rev-vdW-DF2 run on reaction Cu(CH3C(O)CHC(CH2)O)(acac)* → Cu(acac)* + CH3C(O)CHC(CH2)O* on Al/Cu-terminated θ-CuAl2(101), acac: acetylacetonate (remark: the saddle has no imaginary mode on a rigid slab; further bonds break past the saddle) finished: d(Cu–C) at the transition state for the bond being cleaved = 2.42 Å, net charge on the adsorbate at the saddle point (Bader partitioning) = -2.84 e, ZPE(TS) − ZPE(reactant state) = -0.01 eV